Simulation summary

crystal  space group  theory  result
Rb3Ca2US6  C2/m  r2SCAN+rVV10  local magnetic moment on U 1.21 Bohr magnetons
rhombohedral Fe6CoPt  R-3m  DFT-r2SCAN  formation energy -0.2 eV/atom
hexagonal La2CoSi3  P6/mmm  DFT-r2SCAN  ħω_p 1.98 eV; vF,rms 2.49 ×10⁵ m/s; figure of merit ρ0λ 34.4 ×10⁻¹⁶ Ω m²; minimum plasma frequency 1.92 eV; largest intraband plasma frequency 2.11 eV; electrical resistivity times electron mean free path (ρ·λ) for transport along the best axis 28.9 ×10⁻¹⁶ Ω m²
monoclinic C18H16N4Pt  C2/c  r2SCAN+rVV10  cell volume per atom 10 Å^3/atom
orthorhombic YPd5Ga2  Immm  DFT-r2SCAN  ρλ along the worst axis 21.7 ×10⁻¹⁶ Ω m²
tetragonal CaZn3Al  I4mm  DFT-r2SCAN  bandwidth of hyperbolic dispersion 0.00 eV; mean interband ε″ (800–2500 nm) 25
triclinic MgGe4V2O12  P1  r2SCAN+U  n(Ge 4s) per atom summed over filled states 0.5; germanium 4s band centre (filled states only, valence band top at zero) -9.11 eV; n(Ge 4p) per atom summed over filled states 1.0; germanium 4p band centre (filled states only, valence band top at zero) -5.98 eV; n(V 3d) per atom summed over filled states 3.1; vanadium 3d band centre (filled states only, valence band top at zero) -2.18 eV
cubic Rb2NaCuCl6  Fm-3m  r2SCAN+rVV10  cell volume per atom 25 Å^3/atom
YIr2Al5  Immm  DFT-r2SCAN  bandwidth of hyperbolic dispersion 0.00 eV; mean interband ε″ (800–2500 nm) 34
monoclinic MnSn2F6  C2/c  DFT-HSE06  calculated Eg (direct) 4.71 eV; calculated Eg^SOC 4.58 eV
triclinic C13H10N2O8  P-1  r2SCAN+rVV10  electron density-of-states effective mass 9.2 m_e; effective conduction band density of states (300 K) 7e+20 cm^-3; energy separation between the two lowest conduction bands 0.11 eV; hole effective mass 22 m_e; m*_DOS,h 13 m_e; VB effective density of states at 300 K 1.2e+21 cm^-3
rhombohedral AlSiSe  R-3m  r2SCAN + spin-orbit coupling  band gap Eg including spin-orbit coupling (r2SCAN) 1.42 eV
orthorhombic SrBi2Se4  Cmcm  r2SCAN+rVV10  conduction-band effective mass 0.21 m_e
tetragonal LiAgPdCl6  P42nm  DFT-r2SCAN  cell volume per atom 22 Å^3/atom
tetragonal Hf2AuZn2  P4/mbm  DFT-r2SCAN  ħω_p 3.01 eV; vF,rms 3.56 ×10⁵ m/s; figure of merit ρ0λ 20.8 ×10⁻¹⁶ Ω m²; minimum plasma frequency 2.20 eV; largest intraband plasma frequency 4.17 eV; electrical resistivity times electron mean free path (ρ·λ) for transport along the best axis 11.4 ×10⁻¹⁶ Ω m²
orthorhombic Cs2Ag2TiTe4  C222  r2SCAN+rVV10  unsigned quadrupole coupling constant (QCC) of Ti 6.48 MHz; highest ν_NQR(Ti) 1.39 MHz; principal EFG component Vzz at the Te site 12.7 ×10²¹ V/m²; EFG asymmetry (Te) 0.75
monoclinic Sr5Ca2  C2/m  DFT-r2SCAN  fractional change in magnetic moment per fractional change in volume 2.55; incompressibility K 13.3 GPa
fluorite-type NbH2  Fm-3m  DFT-r2SCAN  bulk modulus B 187 GPa
V6WRe  P4/mmm  DFT-r2SCAN  cell volume per atom 14 Å^3/atom
Cs6I3Cl2F  C2/m  r2SCAN+rVV10  principal EFG component Vzz at the Cl site -0.87 ×10²¹ V/m²; EFG asymmetry (Cl) 0.02; unsigned quadrupole coupling constant (QCC) of Cl 1.72 MHz; highest ν_NQR(Cl) 0.860 MHz; principal EFG component Vzz at the F site 0.32 ×10²¹ V/m²; EFG asymmetry (F) 0.44
CoNi3Cu  R3m  DFT-r2SCAN  nearest-neighbour bond length d(Co–Ni) 2.46 angstrom; distance between nearest copper atoms 2.46 angstrom; distance between nearest nickel atoms 2.46 angstrom
tetragonal Y2TiIr4P3  P-4m2  DFT-r2SCAN  imaginary dielectric function ε2 (interband only) at 3 eV 17; imaginary dielectric function ε2 (interband only) at 5 eV 10
monoclinic Fe2TeS3  Pm  DFT-r2SCAN  single-crystal elastic constant C44 39.9 GPa; single-crystal elastic constant C55 51.0 GPa; single-crystal elastic constant C66 25.5 GPa; single-crystal elastic constant C15 20.0 GPa; single-crystal elastic constant C25 -1.3 GPa; single-crystal elastic constant C35 33.4 GPa
orthorhombic Y5Pd4Ge6  Immm  DFT-r2SCAN  real part of the dielectric function at 633 nm 8.6; Im(ε) at 633 nm 18